First-principles data

Crystal	System	Functional	Remark	Electron affinity [eV]
GeSb2Se4	two-dimensional structure	r²SCAN	doubtful	4.66